Crystal	Space group	System	Theory	Mean radial displacement of the defect's first coordination shell (positive outward) [Å]	Maximum host-atom displacement Δr$_{max}$ [Å]
manganese titanium oxide MnTi$_{2}$O$_{4}$	I4$_{1}$/amd, No. 141	$\mathrm{V_{Ti}}^{0}$ defect, calculated in a cell of 28 atoms	PBEsol	0.176	0.250